Computed values

1. tetragonal Y4Au3Li (P4/mmm): PET-MAD-S 1.6 (machine-learned potential) bulk modulus 64 GPa
2. tetragonal ScZrTaO6 (P4_2nm), +1.2% biaxial strain in the (001) plane: HSE06+BSE binding energy of the lowest zero-momentum exciton 0.518 eV, index of refraction at 589 nm (excitons included) 2.279